Computed values

| Crystal | Symmetry | Method | Remark | Result |
|---|---|---|---|---|
| Pb2CaTe3 | P-3m1, No. 164 | SCAN+rVV10 | - | average electron effective mass 0.18 mₑ |
| SnCuNi2 | Fm-3m, No. 225 | LAK | - | near-Fermi-level density of states (DOS, window half-width ≈ 0.2 eV) 0.557 states/eV per atom; Fermi-surface average of vF 6.125 10⁵ m/s |
| CaB2O4 | I4/m, No. 87 | r2SCAN+D3(BJ) | doubtful | average electron effective mass 1.26 mₑ |
| NiZrGe2 | P4/nmm, No. 129 | MS-B86bl | doubtful: it includes the strain energy of another functional's geometry | heat of formation -0.6 eV atom⁻¹ |
| NiAuCuIn | P42/mmc | PET-OMat-S (machine-learned potential) | - | atomic volume 15 Å3/atom |
| Zn3InAlSe6 | R3 | r2SCAN | - | harmonic average of the effective mass of holes over crystal directions 0.520 mₑ |
| Nb4SnC3 | P63/mmc | PET-OMAD-S (machine-learned potential) | - | lowest optical-branch frequency at the BZ center (negative for an imaginary mode) 43.51 cm⁻¹ |
| Sc5Bi4Te | Immm | PBEsol | - | near-Fermi-level density of states (DOS, window half-width ≈ 0.2 eV) 0.308 states/eV per atom |